Simulation summary

Formula, Method, Remark, Result
a-Ni81B19, DFT (r2SCAN), a learned potential made the glass, "constant-volume specific heat (harmonic approximation, 100 K) 0.227 J/g·K; constant-volume specific heat (harmonic approximation, 150 K) 0.321 J/g·K; constant-volume specific heat (harmonic approximation, 200 K) 0.377 J/g·K; constant-volume specific heat (harmonic approximation, 250 K) 0.413 J/g·K; constant-volume specific heat (harmonic approximation, 300 K) 0.436 J/g·K; constant-volume specific heat (harmonic approximation, 400 K) 0.462 J/g·K"
a-Mo68Ta26Si6, DFT (r2SCAN), a learned potential made the glass; some cells are partly ordered, "constant-volume specific heat (harmonic approximation, 100 K) 0.140 J/g·K; constant-volume specific heat (harmonic approximation, 150 K) 0.175 J/g·K; constant-volume specific heat (harmonic approximation, 200 K) 0.192 J/g·K; constant-volume specific heat (harmonic approximation, 250 K) 0.201 J/g·K; constant-volume specific heat (harmonic approximation, 300 K) 0.206 J/g·K; constant-volume specific heat (harmonic approximation, 400 K) 0.211 J/g·K"
amorphous Co25Cu18.8Nb18.8Ti18.8Zr18.8, DFT (r2SCAN), a learned potential made the glass, "constant-volume specific heat (harmonic approximation, 500 K) 0.348 J/g·K; constant-volume specific heat (harmonic approximation, 600 K) 0.351 J/g·K"
amorphous Fe62P17Co14Ni7, DFT (r2SCAN), a learned potential made the glass; some cells are partly ordered, "constant-volume specific heat (harmonic approximation, 500 K) 0.459 J/g·K; constant-volume specific heat (harmonic approximation, 600 K) 0.464 J/g·K"
amorphous Ge31Sb22Se47, r2SCAN+rVV10, a learned potential made the glass, "constant-volume specific heat (harmonic approximation, 100 K) 0.209 J/g·K; constant-volume specific heat (harmonic approximation, 150 K) 0.245 J/g·K; constant-volume specific heat (harmonic approximation, 200 K) 0.262 J/g·K; constant-volume specific heat (harmonic approximation, 250 K) 0.271 J/g·K; constant-volume specific heat (harmonic approximation, 300 K) 0.276 J/g·K; constant-volume specific heat (harmonic approximation, 400 K) 0.281 J/g·K"
amorphous Si54Mg40B6 oxide, r2SCAN+rVV10, a learned potential made the glass, "constant-volume specific heat (harmonic approximation, 100 K) 0.282 J/g·K; constant-volume specific heat (harmonic approximation, 150 K) 0.453 J/g·K; constant-volume specific heat (harmonic approximation, 200 K) 0.595 J/g·K; constant-volume specific heat (harmonic approximation, 250 K) 0.708 J/g·K; constant-volume specific heat (harmonic approximation, 300 K) 0.801 J/g·K; constant-volume specific heat (harmonic approximation, 400 K) 0.935 J/g·K"
non-crystalline Ge43Te38Se19, r2SCAN+rVV10, a learned potential made the glass, "constant-volume specific heat (harmonic approximation, 500 K) 0.260 J/g·K; constant-volume specific heat (harmonic approximation, 600 K) 0.261 J/g·K"
non-crystalline Al0.54Hf0.46O1.323N0.271, r2SCAN+rVV10, a learned potential made the glass, "constant-volume specific heat (harmonic approximation, 100 K) 0.133 J/g·K; constant-volume specific heat (harmonic approximation, 150 K) 0.211 J/g·K; constant-volume specific heat (harmonic approximation, 200 K) 0.278 J/g·K; constant-volume specific heat (harmonic approximation, 250 K) 0.331 J/g·K; constant-volume specific heat (harmonic approximation, 300 K) 0.371 J/g·K; constant-volume specific heat (harmonic approximation, 400 K) 0.426 J/g·K"
amorphous Fe79B13P8, DFT (r2SCAN), a learned potential made the glass, "constant-volume specific heat (harmonic approximation, 500 K) 0.491 J/g·K; constant-volume specific heat (harmonic approximation, 600 K) 0.499 J/g·K"
amorphous C70Si23H7 at 2.629 g/cm³, r2SCAN+rVV10, a learned potential made the glass, "constant-volume specific heat (harmonic approximation, 100 K) 0.168 J/g·K; constant-volume specific heat (harmonic approximation, 150 K) 0.328 J/g·K; constant-volume specific heat (harmonic approximation, 200 K) 0.486 J/g·K; constant-volume specific heat (harmonic approximation, 250 K) 0.633 J/g·K; constant-volume specific heat (harmonic approximation, 300 K) 0.765 J/g·K; constant-volume specific heat (harmonic approximation, 400 K) 0.978 J/g·K"
non-crystalline Ge34Te45Se21, r2SCAN+rVV10, a learned potential made the glass, "constant-volume specific heat (harmonic approximation, 500 K) 0.249 J/g·K; constant-volume specific heat (harmonic approximation, 600 K) 0.250 J/g·K"
non-crystalline (SiO2)0.701(Al2O3)0.201(P2O5)0.097, r2SCAN+rVV10, a learned potential made the glass, "constant-volume specific heat (harmonic approximation, 100 K) 0.266 J/g·K; constant-volume specific heat (harmonic approximation, 150 K) 0.419 J/g·K; constant-volume specific heat (harmonic approximation, 200 K) 0.548 J/g·K; constant-volume specific heat (harmonic approximation, 250 K) 0.656 J/g·K; constant-volume specific heat (harmonic approximation, 300 K) 0.746 J/g·K; constant-volume specific heat (harmonic approximation, 400 K) 0.882 J/g·K"
non-crystalline Hf0.59La0.32Sr0.09O1.065N0.457, r2SCAN+rVV10, a learned potential made the glass, "constant-volume specific heat (harmonic approximation, 100 K) 0.133 J/g·K; constant-volume specific heat (harmonic approximation, 150 K) 0.188 J/g·K; constant-volume specific heat (harmonic approximation, 200 K) 0.228 J/g·K; constant-volume specific heat (harmonic approximation, 250 K) 0.256 J/g·K; constant-volume specific heat (harmonic approximation, 300 K) 0.277 J/g·K; constant-volume specific heat (harmonic approximation, 400 K) 0.303 J/g·K"
a-Ti59Zr24Co17, DFT (r2SCAN), a learned potential made the glass, "constant-volume specific heat (harmonic approximation, 500 K) 0.405 J/g·K; constant-volume specific heat (harmonic approximation, 600 K) 0.408 J/g·K"
non-crystalline Si9As44Sb17Se30, r2SCAN+rVV10, a learned potential made the glass, "constant-volume specific heat (harmonic approximation, 100 K) 0.210 J/g·K; constant-volume specific heat (harmonic approximation, 150 K) 0.252 J/g·K; constant-volume specific heat (harmonic approximation, 200 K) 0.274 J/g·K; constant-volume specific heat (harmonic approximation, 250 K) 0.286 J/g·K; constant-volume specific heat (harmonic approximation, 300 K) 0.293 J/g·K; constant-volume specific heat (harmonic approximation, 400 K) 0.301 J/g·K"
non-crystalline Si0.6Al0.4O1.518N0.188, r2SCAN+rVV10, a learned potential made the glass, "constant-volume specific heat (harmonic approximation, 100 K) 0.245 J/g·K; constant-volume specific heat (harmonic approximation, 150 K) 0.404 J/g·K; constant-volume specific heat (harmonic approximation, 200 K) 0.541 J/g·K; constant-volume specific heat (harmonic approximation, 250 K) 0.655 J/g·K; constant-volume specific heat (harmonic approximation, 300 K) 0.750 J/g·K; constant-volume specific heat (harmonic approximation, 400 K) 0.892 J/g·K"